Calculated properties

RhNi₃ (space group Pmmn), (100) surface plane, film thickness 8.2 Å | GAM | D(E) averaged from about 0.2 eV below to about 0.2 eV above E_F 1.492 states/eV per atom | spin polarization around the Fermi energy -79.68 % | maximum site-projected spin moment 1.082 μB
TiPtGa (space group P6₃/mmc), (112̄0) surface plane, film thickness 8.7 Å | DFT (LDA) | D(E) averaged from about 0.2 eV below to about 0.2 eV above E_F 0.882 states/eV per atom